DFT results

the isolated neutral O–Cs diatomic system (for the lowest-energy unrestricted determinant found) was studied in scalar-relativistic r²SCAN, where its expectation value of S² (0.5 Å apart) equals 0.76, its expectation value of S² (0.6 Å apart) equals 0.75, its expectation value of S² (0.7 Å apart) equals 0.75, its expectation value of S² (0.8 Å apart) equals 0.75, its expectation value of S² (0.9 Å apart) equals 0.75 and its expectation value of S² (1 Å apart) equals 0.75.

Within PBEsol on HSE06 geometries, the magnesium vacancy in periclase (magnesia) (charge 0, spin 1, about D4h symmetry, nucleus: Mg with 6 O at 2.04 to 2.14 Å, 2.14 Å from the atom with the most spin, mean of 8 alike) (remark: HSE06, which gave the structure, may spread the hole too far) is found to have a quadrupole coupling eQVzz/h of ²⁵Mg of 1.24 MHz and a net spin on the atom (in its Voronoi cell) of -0.003 electrons.

a free-standing (110) film of 11 cation layers cut from zinc blende (F-43m) GaN (indices defined for lattice constants 4.5, 4.5, 4.5 Å, nothing adsorbed) was studied in r²SCAN+rVV10 (remark: not checked against measurements), where its surface energy (mean of both faces) equals 2.26 J/m2, its energy relative to the bulk wurtzite (P63mc) phase equals 380.7 meV per cation, its energy of the crystal that it was cut from relative to the bulk wurtzite (P63mc) phase equals 13.6 meV per cation and its magnitude of the difference between its faces' vacuum levels equals 0.00 eV.

Within LAK + Boltzmann transport with a constant mean free path, beta-tungsten diphosphide (r²SCAN geometry, a < c < b setting) (remark: the same calculation in r2SCAN missed its lab check; so anisotropic that a polycrystal's value can lie far from the mean) is found to have an apparent carrier density from the size of the mean Hall coefficient at 295 K of 0.950 ×10²² cm⁻³ and a Hall mobility at 295 K per nm of mean free path of 1.54 cm²/(V s).